{"compound": "L12 Pt3Ag", "space_group": "Pm-3m", "system": "+1% uniaxial strain along [110]", "method": "WC+SOC", "remark": "doubtful", "electronic density of states near the Fermi level (within about 0.2 eV) [states/eV per atom]": 0.992}